r²SCAN+D3(BJ) run on h-ditungsten trinitride finished: theoretical E_gap = 0.00 eV
r2SCAN meta-GGA run on Cd6Zn (space group R-3, rhombohedral) finished: cell volume per atom = 21.5 Å^3/atom
DFT (PBEsol) run on Ti2NbVO8 (space group P2/m, monoclinic) finished: E_f = -2.87 eV per atom
r²SCAN+SOC run on Cu3IrZn8 (space group Pm-3m, cubic) finished: mean density of states in a window of roughly ±0.4 eV centred on EF = 0.350 states/eV per atom
r²SCAN+rVV10 run on Sb2Se2Te (space group R3m, rhombohedral), shear strain of +3.6% between the [11-20] and [0001] directions finished: theoretical minimum vertical band gap = 0.555 eV
optPBE-vdW run on CrSnS2 (space group R-3m, rhombohedral), ferromagnetic alignment finished: cell volume per atom = 21.6 Å^3/atom
LAK run on Ba2TaGeO6 (space group P4/mmm), on the lattice of Ba2TaSnO6 finished: mean density of states in a window of roughly ±0.2 eV centred on EF = 0.080 states/eV per atom
r2SCAN meta-GGA run on ordered SrSe0.8Te0.2 (space group I4/m, tetragonal) finished: lattice parameter along the a axis = 10.06 Å, lattice parameter c = 6.383 Å, calculated density = 4.528 g/cm³, mean nearest-neighbour distance = 3.117 Å
DFT (PBEsol) run on CsVAs2O7 (space group C2), +4.5% biaxial strain in the (010) plane finished: net magnetization = 0.18 Bohr magnetons per atom
vdW-DF2 run on TiGeO4 (space group I-4), on the lattice of SiGeO4 finished: elastic stiffness coefficient c33 = 33.57 GPa, elastic stiffness coefficient c44 = 6.29 GPa, Poisson's ratio (Hill) = 0.401, longitudinal wave speed cL in a polycrystal = 3.274 km s⁻¹, polycrystalline transverse sound velocity = 1.333 km s⁻¹, θD from elastic constants = 178.7 K
r²SCAN+D3(BJ) run on ZrNbSn2Se8 (space group Pm, monoclinic) finished: mean radius of the first coordination shell around the selenium site = 2.686 Å
r2SCAN meta-GGA run on Zr2CoAs2 (space group P63/mmc) finished: mean density of states in a window of roughly ±0.2 eV centred on EF = 0.275 states/eV per atom, maximum site-projected spin moment = 0.899 μ_B
PBEsol+DMFT run on FeAg3F7 (space group Cmmm, orthorhombic), shear strain of +1.8% between the [100] and [001] directions finished: largest lasting magnetic moment of any d shell in the paramagnetic regime = 4.818 μ_B, max. d-shell μ_inst = 4.835 μ_B
r2SCAN meta-GGA run on RbLiPb2S3 (space group Cm, monoclinic) (remark: doubtful: it relaxed to a cell whose proportions differ from the given one's by over 8%) finished: polycrystalline transverse sound velocity = 1.281 km s⁻¹, θD from elastic constants = 135.7 K
HSE06@PBE run on ordered Ge0.125Si0.875 (space group Cm, monoclinic), (010) biaxial strain, ε = -0.8% finished: theoretical minimum vertical band gap = 1.478 eV
BEEF-vdW run on rocksalt zinc telluride finished: compression modulus = 47 GPa; vs measured: ZnTe (zincblende, F-43m): bulk modulus = 51 GPa
PET-OMAD-S (machine-learned potential) run on Ti5ZnGa2 (space group I4/mmm, tetragonal) finished: E_f = -0.32 eV per atom
HSE06 hybrid DFT run on Mg2AlSbN4 (space group Pmn21, orthorhombic), -0.75% strain applied along the [001] axis finished: effective mass of electrons = 0.26 m0
HSE06 hybrid DFT run on Cd4Mg3S2Se5 (space group R3m), +1.2% biaxial strain in the (11-20) plane finished: cell volume per atom = 21.4 Å^3/atom
HSE06+D3 run on OCl2 (space group I41/amd, tetragonal), P = 1 GPa finished: cell volume per atom = 22.2 Å^3/atom
r2SCAN meta-GGA run on Mg4ScAlO7 (space group P63/mmc, hexagonal) finished: calculated density = 3.195 g/cm³, mean nearest-neighbour distance = 1.941 Å, lattice parameter along the a axis = 3.248 Å, lattice parameter c = 32.00 Å, average of the 4 shortest interatomic distances from the Mg site = 1.965 Å
RS-DDH run on Li2Ga2SiS6 (space group Cc) finished: theoretical minimum vertical band gap = 4.169 eV
r2SCAN meta-GGA run on SnSi4CGe4 (space group I-4m2, tetragonal), shear strain of +2.25% between the [110] and [001] directions finished: mean density of states in a window of roughly ±0.2 eV centred on EF = 0.132 states/eV per atom, strain energy = 2.137 meV/atom, shear stress = 1.518 GPa
DFT (PBEsol) run on IrRu4Ag3 (space group P3m1, trigonal), at the lattice parameters of IrCo4Ag3 finished: theoretical E_gap = 0.00 eV